formula & space group & system & functional & remark & result \\
\hline
AuBe$_2$ & Fd-3m & (1 0 0)-oriented surface & r2SCAN & - & WF 4.96 eV \\
GaMg$_3$O & Pm-3m & (3 1 0)-oriented surface & PBEsol & - & specific surface energy 0.95 J m⁻² \\
B$_2$MoNiO$_6$ & R-3 & - & r2SCAN+U & - & bulk modulus K 183 GPa \\
HfN$_3$Ta & R-3 & wavelength: 355, thickness: 2000, diameter: 80, bias: 5, gap: HSE06, bands: semilocal, permittivity: 11.3 & a photodiode's simulation (drift-diffusion from r2SCAN and HSE06, with an input set by hand) & with an input set by hand & photodetector bandwidth 5.96 GHz; photodiode quantum efficiency (QE) at 355 nm 100 %; bandwidth-efficiency product 5.96 GHz; photocurrent density at saturation 411.4 A/cm² \\
CaO$_5$V$_2$ & Pmmn & - & r2SCAN+U & - & bulk modulus K 80 GPa \\
O$_4$WZr & R-3m & - & r2SCAN+U & - & V/N 10.6 Å³/atom \\
AlCr(BO3)2 & C2/m & temperature: 300, grain: 20 & Boltzmann equation in r2SCAN & without scattering by spins & average κ$_L$ at 300 K (BTE, r2SCAN) 35.00 W/m-K; lowest principal lattice thermal conductivity at 300 K from the phonon Boltzmann equation with r2SCAN force constants 27.01 W/m-K; κ$_L$ anisotropy (max/min) at 300 K from the r²SCAN phonon BTE 1.64; average lattice thermal conductivity at 300 K for a grain size of 20 nm (r2SCAN) 10.9 W/m-K \\
NaMo3Tc3Te3Se5 & R3 & - & r2SCAN+rVV10 & - & net magnetization 0.00 μB per atom \\